tetragonal Zr4RhSi (space group I422, tetragonal) by r2SCAN meta-GGA → electric field gradient (EFG) Vzz at silicon nuclei 3.08 ×10²¹ V/m², asymmetry parameter η of the Si EFG tensor 0.00
monoclinic ordered Y2Se2.5S0.5 (space group C2/m, monoclinic) by r2SCAN+rVV10 → electric field gradient (EFG) Vzz at sulfur nuclei -1.15 ×10²¹ V/m², asymmetry parameter η of the S EFG tensor 0.16, magnitude of e²qQ/h at the S site 1.93 MHz, highest nuclear quadrupole resonance frequency of sulfur 0.969 MHz